According to DFT (r2SCAN), a single Al vacancy on Al3Hf(112) (D0_22 phase, Al termination) (topmost atoms moved to the most favorable positions found, as-cut periodicity retained) (remark: not checked against measurements; its lowest form is Hf vacancy plus Hf on Al's site) has a Vineyard prefactor for hopping along [11-1] of 85 THz and a ν_imag at the saddle point (magnitude), along [11-1] of 3.8 THz.
According to DFT (r2SCAN), the Zr vacancy on Si/Zr-terminated CrB-type ZrSi(111) (ideal cut, lowest-energy termination) (remark: not checked against measurements; the path runs obliquely to this direction) has a Vineyard prefactor for hopping along [1-10] of 9.6 THz and a ν_imag at the saddle point (magnitude), along [1-10] of 2.5 THz.
According to DFT (r2SCAN), the Si-site vacancy at the Si-terminated surface of the MnP-type RhSi(011) slab (non-reconstructed surface, lowest-γ termination) (remark: not checked against measurements) has an effective attempt frequency ν* (Vineyard) for migration across [100] of 9.4 THz and an absolute value of the imaginary vibrational frequency at the transition state, across [100] of 1.7 THz.
According to DFT (r2SCAN), the Rh adatom on Rh-terminated Pnma Rh2Si(100) (non-reconstructed surface, lowest-γ termination) (remark: not checked against measurements; a lower path may exist) has an effective attempt frequency ν* (Vineyard) for migration across [010] of 4.2 THz and an absolute value of the imaginary vibrational frequency at the transition state, across [010] of 2.2 THz.
At the DFT (r2SCAN) level, the Ru adatom on Ru/Si-terminated Pnma Ru2Si(010) (ideal cut) (remark: not checked against measurements; its lowest form is Ru on Si's site plus Si adatom; may include the magnetism of the slab's underside; uses lower magnetic states in which it wasn't relaxed; this ideal face wouldn't be stable in equilibrium) shows an effective attempt frequency ν* (Vineyard) for migration across [100] of 27 THz and an absolute value of the imaginary vibrational frequency at the transition state, across [100] of 2.4 THz.
At the DFT (r2SCAN) level, V_Si at the Pd-terminated (10-11) surface of Fe2P-type Pd2Si (non-reconstructed surface, lowest-γ termination) (remark: not checked against measurements; the vibrations may not be converged with the k-points; a lower path may exist; a lower form of the defect may exist; the crystal distorts easily, so it may depend on the cell; may be far off, as the crystal is nearly unstable) shows a Vineyard prefactor for hopping along [010] of 21 THz.
According to DFT (r2SCAN), the Si adatom on Lu/Si-terminated CrB-type LuSi(001) (ideal cut) (remark: not checked against measurements; this ideal face wouldn't be stable in equilibrium) has an effective attempt frequency ν* (Vineyard) for migration across [100] of 12 THz and an absolute value of the imaginary vibrational frequency at the transition state, across [100] of 3.4 THz.
According to DFT (r2SCAN), the Ni vacancy on Ni-terminated δ-Ni2Si(100) (non-reconstructed surface, lowest-γ termination) (remark: not checked against measurements) has a Vineyard prefactor for hopping along [010] of 28 THz and a ν_imag at the saddle point (magnitude), along [010] of 2.5 THz.
At the DFT (r2SCAN) level, the Al adatom on Al-terminated D023 Al3Zr(110) (non-reconstructed surface, lowest-γ termination) (remark: not checked against measurements; uses lower magnetic states in which it wasn't relaxed) shows an effective attempt frequency ν* (Vineyard) for migration across [-110] of 16 THz and an absolute value of the imaginary vibrational frequency at the transition state, across [-110] of 2.3 THz.
According to DFT (r2SCAN), the Li adatom on Li-terminated L12 Al3Li(100) (top atoms shifted to the lowest form found in the cut's own cell) (remark: not checked against measurements; this form of the face wouldn't be stable in equilibrium) has an attempt frequency (Vineyard) of 7.6 THz and a modulus of the imaginary vibrational frequency at the saddle point of 3.2 THz.
According to DFT (r2SCAN), a vacant Lu site on the Al–Lu-terminated (100) surface of Al3Lu in the cubic L12 phase (non-reconstructed surface, lowest-γ termination) (remark: not checked against measurements; uses lower magnetic states in which it wasn't relaxed; an unusually large prefactor, for which the harmonic approximation is untested) has an attempt frequency (Vineyard) of 1800 THz.
According to DFT (r2SCAN), the Al adatom on fcc Al(111) (ideal cut) (remark: not checked against measurements) has an attempt frequency (Vineyard) of 1.9 THz and a modulus of the imaginary vibrational frequency at the saddle point of 1.3 THz.